bare Ir(111), surface Ir atom (bonded to 9 Ir, and to C of the adsorbate; 0.1 Å above the adsorbate-free surface's top heavy atom; one of 2 alike) beside intact adsorbed C2H2, coverage 0.98 per nm²
functional: r2SCAN+rVV10
smallest bond length d(Ir–Ir): 2.67 Å
longest Ir–Ir bond length: 2.79 Å
surface–adsorbate Ir–C bond length: 2.02 Å